Simulation summary

1. ZnSn4MgO6 (Cm), two-dimensional structure, 1-layer: rVV10 calculated minimum direct band gap 2.324 eV
2. CaLiAs (Pnma), (001) facet, slab thickness = 11.8 Å: DFT (PBEsol) calculated minimum direct band gap 0.795 eV